Calculated properties

When 2H-MoSe₂ (P63/mmc) with 6.25% of the Se atoms replaced by As (2.0×10²¹ cm⁻³) (layered bulk, periodic dopants (q = 0), undoped r2SCAN+rVV10 cell, w/o SOC) is calculated with r2SCAN on r2SCAN+rVV10 geometries (remark: the same calculation in HSE06 missed its lab check), the calculated change in the band gap on doping (between the host-like band edges) is -0.209 eV. When an N atom (bonded to 6 Ti at 2.09 to 2.15 Å; 3.0 Å from the defect's centre; 2.1 Å into the electrode from the electrode's outer plane) at an N vacancy (4.2 Å into the electrode from the electrode's outer plane) in a stack of HfO₂ (amorphous) contacted on both sides by TiN(001) is calculated with PBEsol ΔSCF on r2SCAN geometries (remark: atoms' shifts narrowly missed their lab check; one small model of the interface; the stack has a lower, rebuilt form), the core-level N 1s binding energy (from the Fermi level, calibrated to one measured line) is 397.51 eV, the core-level N 1s binding-energy shift (relative to the mean line inside the electrode without the defect) is 0.15 eV, the initial-state part of the N 1s shift (relative to the mean line inside the electrode without the defect) is 0.09 eV and the final-state (screening) part of the N 1s shift (relative to the mean line inside the electrode without the defect) is 0.06 eV. We ran LDA on wurtzite AlN:Si with 6.25% cation-site substitution and 2.08% of cation sites vacant for charge compensation (zero pressure, one Al₄₄Si₃N₄₈ SQS) and found that its longitudinal sound speed along c at open circuit is 10.85 km/s. We ran ωB97M-V//ωB97X-D3(BJ) on the gas-phase dissociative ionization e⁻ + Ti(NH2)2(NMe2)2 → Ti(NH2)2(NMe2) + NMe2⁺ + 2 e⁻ (remark: not checked against measurements; a ground state's spin is unsure; the ion is taken intact, though it has a lower isomer) and found that its thermochemical threshold energy at 0 K is 11.91 eV. We ran harmonic transition-state theory on optB88-vdW//rev-vdW-DF2 on dissociation of adsorbed Al(Me-amd)(CH₃) into adsorbed Al(CH₃) and adsorbed Me-amd on the Al/Sc-terminated (111) surface of Al₃Sc (Me-amd: N,N'-dimethylacetamidinate) (remark: the same calculation in rev-vdW-DF2 missed its lab check on barriers; DFT didn't follow the whole path) and found that its log10 of the forward rate constant in s⁻¹ (200 °C) is 8.0, its log10 of the forward rate constant in s⁻¹ (300 °C) is 8.7, its log10 of the forward rate constant in s⁻¹ (400 °C) is 9.1 and its log10 of the backward rate constant in s⁻¹ (300 °C, per site at unit coverages) is 9.5. We ran PBE0-D3(BJ)/SMD//B3LYP-D4 on the aqueous oxidation of the Si-H bond of SiH(GeH3)F-H (a cluster model of SiGe) by peracetic acid (3 further explicit waters, etchant at 1 mol/L, multistep oxidation) (remark: this method missed its lab check) and found that its Gibbs energy of the reactant complex relative to the separated reactants (25 °C) is 23.9 kJ/mol, its Gibbs energy of the first transition state relative to the separated reactants (Si-O forms and H transfer, 25 °C) is 34.4 kJ/mol, its Gibbs energy of the intermediate relative to the separated reactants (adduct, 25 °C) is 34.5 kJ/mol, its Gibbs energy of the second transition state relative to the separated reactants (H-O forms, Si-H breaks, O-O breaks and H transfer, 25 °C) is 73.9 kJ/mol and its Gibbs energy of the product complex relative to the separated reactants (25 °C) is -423.8 kJ/mol. When (CH₃)₃CNH on N/Ti-terminated TiN(100) is calculated with r2SCAN+rVV10//rev-vdW-DF2 (remark: the same calculation in rev-vdW-DF2 missed its lab check), the formation energy (against CH4(g), NH3(g) and H2(g)) is 2.15 eV. When O absorbed interstitially just under the (110) surface of Ta (areal oxygen concentration 1.6 nm⁻², lowest-energy configuration with the atom 2.15–4.3 Å below the surface) is calculated with rev-vdW-DF2, the height of O above the clean surface's top atoms is -3.39 Å, the distance from O to the nearest Ta is 2.03 Å and the Bader charge of O is -1.36 e. We ran r2SCAN+rVV10 on the reaction SiHCl3(g) → SiHCl2* + Cl* (dissociative adsorption) at the two atoms of one dimer (bare Si and bare Si) on Si(001)-2×1 with H background coverage around the reaction site and one Ge surface atom at the nearest like site not bonded to that site (2.36 nm² supercell) (remark: this method missed its lab check on barriers) and found that its activation barrier (from the adsorbed state) is 0.18 eV, its transition-state energy (relative to the separated reactants) is -0.18 eV, its reverse barrier is 2.23 eV and its overall barrier (largest rise from any state to a later one) is 0.18 eV. When magnesium oxide (210) in Fm-3m (15.9 Å slab, cut between atomic planes 0.94 Å apart, with Mg and O outermost on both sides, reconstructed in a cell of 4.20 × 9.38 Å, for the O atom 1.80 Å below the outermost atom) is calculated with r²SCAN, the Bader charge is -1.66 e and the shortest O-Mg distance is 1.987 Å. When Ge–Si oxidation by HO₂⁻(aq) in SiGe modeled as the GeH₂(SiH₃)-SiH₃ cluster (1 further explicit water, etchant at 1 mol/L, multistep oxidation) is calculated with LC-ωPBE-D3(BJ)/SMD//B3LYP-D4 (remark: this method missed its lab check; the change with temperature is unreliable; with so few waters the separated reactants lie too high, so the etchant seems too reactive; ωB97M-V's barriers for Ge and SiGe are far above those from measured etch rates), the log10 of the Eyring rate per bond in s⁻¹ (80 °C, 1 mol/L of etchant) is 2.9. We ran LAK on r2SCAN geometries on an O atom (bonded to 3 Ga; 3.88 Å from the defect) at interstitial H (charge +1; as a hydroxyl; nearest metals Ga at 2.4 Å, Ga at 2.5 Å, Ga at 2.6 Å, Ga at 2.7 Å and Ga at 3.2 Å) in Ga₂O₃ in the amorphous phase (remark: such values missed their lab check; a learned potential made the glass) and found that its quadrupole coupling C_Q of ¹⁷O is 5.41 MHz. When a Si dangling bond (backed by three Si, a model of the Pb1 centre) near the interface of Si₄O₅N₂ on (001)-oriented Si (in the silicon, 1.1 Å away from interface 2) is calculated with HSE06 (remark: one site in one model; this method failed its lab check), the effective correlation energy U (charge 0) is 1.00 eV. When a Si dangling bond (backed by three Si) near the interface of HfSiO4 on Si(001) (0.6 Å into the Si from interface 1, the upper (001) face of Si against HfSiO4, total charge 0, reaction: Si• + HF → Si-F + H) is calculated with r2SCAN+rVV10 (remark: one path at one site in one model; the released atom ends up bonded, not free; not checked against measurements), the energy of the initial state relative to the neutral dangling bond alone and HF in the gas is -0.69 eV, the energy of the final state relative to the neutral dangling bond alone and HF in the gas is 0.08 eV and the reaction energy from separated reactants to separated products is 0.34 eV. When gaseous GaOF (name: fluorooxogallium) is calculated with PBE0-D3(BJ)//ωB97X-D3(BJ) (remark: not checked against measurements), the vertical ionization energy is 10.67 eV, the adiabatic ionization energy is 10.44 eV, the vertical electron affinity is 0.96 eV, the adiabatic electron affinity is 1.76 eV and the anion vertical detachment energy is 2.79 eV. We ran HISS on V_O in amorphous In-Ga-Zn-O (In:Ga:Zn = 1:3:2 at. ratio) (168-atom model no. 2, E_F = E_CBM, chemical potential from ½O₂) (remark: a learned potential made the glass; not checked against measurements) and found that its lowest formation energy plus long-range migration barrier (charge +2) is 5.74 eV. When a surface Ta atom (bonded to 5 N, and to F of the adsorbate; 0.5 Å below the adsorbate-free surface's top heavy atom; one of 2 alike) beside reacted F2 (split into 2 × F (on Ta)) on bare cubic TaN(100), distorted (coverage 0.65 per nm²) is calculated with PBEsol ΔSCF on r2SCAN+rVV10 geometries (remark: its lab check passed, but had no case like this; the thin slab distorts; the surface is metastable, as it has a lower form; the slab is probably too thin, so it may be 0.4 eV off; its calibration, in a metal, may not carry over; other products may be lower), the core-level Ta 4f7/2 binding energy (from the Fermi level, calibrated to one measured line) is 24.09 eV. When the (113)[1-10] symmetric tilt grain boundary in WSi₂ with the C11b structure is calculated with RPBE (remark: not checked against measurements), the work of separation is 2.84 J/m². We ran HSE06 on r2SCAN geometries on an In atom (bonded to 6 O at 2.10 to 2.55 Å) in In-Ga-O in the amorphous phase (In:Ga at. ratio 1:1) (quenched, defect-free, sample ID 1) (remark: such values missed their lab check, which had only other elements; a learned potential made the glass) and found that its quadrupole coupling C_Q of ¹¹⁵In is 251 MHz. When the gas-phase reaction TiEt4 + H2O → TiEt3(OH) + C2H6 is calculated with ωB97M(2)//PBE0-D3(BJ) (remark: not checked against measurements), the reaction enthalpy at 298 K is -186.9 kJ/mol. We ran optB86b-vdW on r2SCAN geometries on vacancy-assisted Mo migration in hafnium nitride in Fm-3m (on the Hf sublattice, in a pair with one Hf vacancy) (remark: not checked against measurements) and found that its solute-vacancy binding energy (positive if they attract) is 0.13 eV. We ran LC-ωPBE-D3(BJ)/SMD//B3LYP-D4 on the aqueous cleavage of the Zn-O bond of Zn(OH)(H2O)2-OSn(OH)3 (a cluster model of an oxide of In, Ga, Zn or Sn, such as IGZO or ITO) by HF with H3O⁺ (3 further explicit waters, etchant at 1 mol/L, its parts already together, a path on which the metal first binds the new group) (remark: this method missed its lab check; no saddle was found, so a constrained structure stands in for it; includes the metal's uptake of water; the metal may hold too few waters; forms with a further bridge, which can be much lower, were left out) and found that its Gibbs energy of the third transition state relative to the separated reactants (Zn-O breaks, 25 °C) is -112.8 kJ/mol. When an F atom (bonded to Al) of gaseous fluorodimethylaluminium (AlMe2F) (free gas-phase molecule) is calculated with HSE06 ΔSCF on r2SCAN+rVV10 geometries (remark: its lab check passed, but lacked some of these elements), the core-level F 1s binding energy (from the vacuum level, calibrated to one measured line) is 691.27 eV and the core-level F 1s binding-energy shift (relative to F bonded to H in gaseous HF) is -3.04 eV. When Wᵢ in Al₅W in P6₃22 is calculated with RPBE + transition-state theory with r2SCAN vibrations (remark: the same calculation in r2SCAN missed its lab check on diffusion in compounds; its lowest form is W on Al's site plus Al interstitial; a lower path may exist; may depend on the cell's size), the log10 of the defect's own diffusion coefficient in cm²/s at 300 °C (in the basal plane) is -11.3.